Calculated properties

We ran DFT-r2SCAN on FeV15Si8O56 in R3 (remark: the magnetic order is undecided) and found that its net spin moment is 0.04 μB per atom.

When Al3 Au2 Nd1 in P6/mmm, no. 191 is calculated with DFT-r2SCAN (remark: 4f moments left out), the net spin moment is 0.00 μB per atom.

We ran DFT-r2SCAN on Bi5 O12 Os2 in C2/m, no. 12 and found that its net spin moment is 0.00 μB per atom.

We ran DFT-r2SCAN on ZrTi4Be5 in P4/mmm and found that its net spin moment is 0.00 μB per atom.